First-principles data

With rev-vdW-DF2, we obtain for the band of the rock of CH3 bonded to Si (mixed with the antisymmetric Si-C stretch of CH3 bonded to Si; the 3rd highest in wavenumber of 3 such; 3 modes per cell) at the reacting site after the step O-H* + SiMe3(NMe2) → O-SiMe3* + HNMe2 on 2×1-reconstructed (100) face of silicon with each row consisting of identically oriented OH–Si–Si–H dimers (supercell cross-section 1.2 nm²) (remark: the product may have lower forms) a harmonic wavenumber (intensity-weighted mean) of 673 cm-1.